Simulation summary

r2SCAN on HSE06 geometries gives a N interstitial (Nᵢ) in wurtzite zinc monoxide (P6₃mc) (charge 0, spin 1/2, about Cs symmetry, nucleus: O with 4 Zn at 1.95 to 1.99 Å, 3.75 Å from the atom with the most spin, mean of 2 alike) (remark: in a test radical the isotropic part was over 25% off the all-electron value) an a_iso(¹⁷O) of -4.19 MHz and an A_dip(¹⁷O) (A∥ = A_iso + 2A_dip) of -1.15 MHz.
DFT-r2SCAN predicts that a freestanding NW (wire axis ∥ [010], D = 0.6 nm) of Cu₃Al (Pmmn) (with the a axis shorter than b, 12 atoms per repeat, as Al3Cu9) (remark: partly reconstructed from the ideal cut) has a mean bond-length relaxation (d_relaxed − d_ideal)/d_ideal from the ideal cut of 1.2 % and a maximum internuclear distance across the wire of 4.6 angstrom.
DFT-r2SCAN predicts that manganese on Al sites in the NiAl(110) / Si-terminated 3C-SiC(111) coincidence interface (substituting on the most open Al site, one solute atom per 1.16 nm², matched at 10:14 surface cells, rotated by 10.9°, SiC strained by 1.4% and -0.6%) (remark: not checked against measurements; an idealized interface, with no sites tried inside the SiC) has an impurity segregation energy with respect to a substitutional lattice site in bulk NiAl (negative if bound) of 0.01 eV.
PBEsol on HSE06 geometries gives a complex of Hf-site Sn and Hf-site Al (Sn_Hf–Al_Hf) in baddeleyite-type hafnium(IV) oxide (charge 0, spin 1/2, about C1 symmetry, nucleus: O with 1 Al at 2.11 Å, 1 Hf at 2.28 Å and 1 Sn at 2.28 Å, with the most spin) (remark: a lower, rearranged state exists) an a_iso(¹⁷O) of -22.8 MHz, an A_dip(¹⁷O) (A∥ = A_iso + 2A_dip) of -86.7 MHz, an eQV_zz/h at the ¹⁷O nucleus of -8.05 MHz and an atomic spin population (Voronoi partitioning) of 0.602 electrons.
r2SCAN on r2SCAN+rVV10 geometries predicts that the adsorbed product of the step O-Sb(NMe2)2* + H → O-Sb(NMe2)(NMeCH2)* + H2 (earlier: Sb(NMe2)3 binds at O-H and loses NMe2 as HNMe2) on low-cristobalite SiO₂ (101) facet terminated by single silanols at 4.9/nm² (coverage 0.61 per nm²) (remark: the product may have lower forms) has a vacuum level with the adsorbate relative to that of the adsorbate-free surface of -0.78 eV.
r2SCAN with semicore states gives a Zn atom (bonded to 4 O at 1.95 to 2.03 Å) in amorphous gallium-zinc oxide (2:1 Ga:Zn) (defect-free, quenched sample 7) (remark: such values missed their lab check; a learned potential made the glass) a zinc-67 quadrupolar coupling C_Q of 38.0 MHz.
DFT-HSE06 predicts that a Ga dangling bond with three N back-bonds plus an added H atom near the interface between Si₃N₄ and GaN(11̄00) (0.6 Å into the GaN from interface 1) (remark: one site in one model; a lower structure may be missing; not checked against measurements) has an E_bind of H (isolated-atom reference, positive = stable against loss of the atom), same charge 0 with and without the atom of 3.00 eV, a binding energy with respect to free atomic hydrogen for a mid-gap Fermi level in GaN (positive means favourable) of 1.55 eV and an energy cost of removing the bound H as a free atom with E_F at the conduction band edge of GaN of 3.00 eV.
PBEsol ΔSCF on HSE06 geometries predicts that an N atom (bonded to 1 H at 1.03 Å and 3 Si at 1.83 to 1.93 Å; 4.6 Å from the defect's centre; 4.7 Å into the amorphous Si2N2O from the other interface) at an O vacancy (charge +2; 2.8 Å into the amorphous Si2N2O from the interface) in a stack of Si₂N₂O/Si(001) (remark: atoms' shifts narrowly missed their lab check; one small model of the interface) has a ΔE_B(N 1s) relative to the same atom in the defect-free system of 2.30 eV, a N 1s binding-energy shift excluding final-state screening, vs. the same atom with no defect of 2.52 eV and a final-state contribution to the N 1s core-level shift relative to the same atom without the defect of -0.22 eV.
DD-PBE0 on r2SCAN+rVV10 geometries predicts that Ba₄Ti₃O₁₀ (Fmm2) has a theoretical E_g of 3.84 eV.
HSE06 ΔSCF gives an O atom (bonded to 2 Al at 1.70 to 1.72 Å with an angle of 132°; 2.9 Å from the defect's centre; 4.7 Å into the amorphous Al2O3 from the interface) at an O vacancy (charge +2; 1.9 Å into the amorphous Al2O3 from the interface) in a stack of In₂O₃(001) (bixbyite, Ia-3) with an amorphous Al₂O₃ overlayer (remark: atoms' shifts narrowly missed their lab check; one small model of the interface; includes a wider rearrangement of the stack; includes this model's interface dipole) a core-level O 1s binding-energy shift (relative to the mean line inside the bixbyite In2O3 without the defect) of -0.12 eV.
DFT-PBEsol predicts that elemental ruthenium (Ru) (Fm3̄m) (in shear on (110) along [1-10], other stresses relaxed) (remark: not checked against measurements; in r2SCAN an instability sets in before the peak) has a shear strain (engineering) at peak stress of 26.3 %.
PW6B95-D3(BJ)//ωB97X-D3(BJ) gives the reaction of TaCl₅ with CH₃SH to form Ta(CH₃S)Cl₄ and HCl in the gas phase (remark: the same calculation in ωB97M-V missed its lab check on activation energies; the saddle lies below the separated products) a 298 K activation enthalpy for the singlet channel measured from the separated-reactant asymptote of 14.1 kJ mol⁻¹.